At the PBEsol+DMFT level, MnCa<sub>2</sub>S<sub>3</sub> (#164) (fixed Ca<sub>2</sub>MgS<sub>3</sub> cell) shows a largest lasting moment of a d shell in the paramagnet of 4.796 μB and a largest instantaneous moment of a d shell of 4.816 μB.

At the DFT-HSE06 level, Al<sub>3</sub>Pu (#166) (remark: not the ground state) shows a calculated band gap of 0.00 eV.